Crystal	Space group	System	Method	Remark	Result	observed
Be1 Mg1 S4 Zn2	I-42m	-	MACE-MPA-0 (machine-learned potential)	without LO-TO splitting	highest Γ-point phonon frequency 469 cm^-1	-
F8 Lu1 Na1 Ni2	I422	-	r2SCAN meta-GGA	-	magnetic moment per atom 0.33 μB/atom	-
Pb4Ge7C5	Pm	at 10 GPa	HSE06 hybrid DFT	-	average DOS within approximately ±0.4 eV of the Fermi level 0.184 states/eV per atom	-
S2 Ti1	P42/nmc	-	B3PW91	-	calculated bandgap energy 2.33 eV	S2 Ti1 (C6, P-3m1): optical gap 0.7 eV (298 K, Ti1+xS2, x near 0)